harmonic transition-state theory on rev-vdW-DF2 run on the reaction Ir(CH2CHCHCH2)(Cp)* → Ir(CH2CHCHCH2)* + (Cp)* on Ir(111) precovered with 1.9 (Cp) per nm², 1.61 nm² cell (remark: this method missed its lab check on clean surfaces' barriers; the layer has a lower arrangement that the search missed; DFT didn't follow the whole path; may be too fast, as any rise to the separated fragments isn't counted) finished: log10(k_1/s⁻¹), forward step, T = 200 °C = 2.5, log10(k_1/s⁻¹), forward step, T = 300 °C = 4.4, log10(k_1/s⁻¹), forward step, T = 400 °C = 5.7
DFT (r2SCAN) run on amorphous Ga-Zn-O with Ga:Zn = 1:1, O atom (bonded to 2 Ga and 1 Zn; 3.28 Å from the defect) at an O vacancy with one H 2.2 Å away (charge -1; as H on metal; the missing O was bonded to 2 Ga and 2 Zn; the metals nearest to the vacant site are Ga at 1.4 Å, Ga at 1.6 Å, Zn at 2.1 Å, Zn at 2.6 Å and Zn at 2.7 Å) (remark: not checked against measurements; a learned potential made the glass; metals trap two of the electrons; without the cell's charged background, about 0.2 eV higher per unit of positive charge; with the core hole its sign may differ) finished: initial-state O 1s binding energy relative to the average for oxygen in the defect-free film = -0.75 eV, initial-state ΔBE(O 1s) vs. the same atom without the defect = -0.34 eV